Calculated properties

Sc$_2$AlN$_3$ [Immm], at 2 GPa by HSE06 → calculated band gap E$_g$ 1.56 eV
Gd$_3$YO [Pm$\bar{3}$m], at 0.5 GPa by HSE06 → min. optical phonon freq. at Γ (imag. as negative) 91.24 cm-1
cubic Na$_2$S by r2SCAN → ρ 1.882 g/cm3, average nearest-neighbor distance 2.817 Å, cell parameter a 6.506 Å, Na-site bond length averaged over the 4 nearest neighbours 2.817 Å [observed: density 1.86 g/cm³ (fluorite, pycnometric), a = 6.526 Å (antifluorite)]
WSi$_5$C$_6$ [C222] by r2SCAN → density of states N(E) averaged over approximately E$_F$ ± 0.4 eV 0.383 states/eV per atom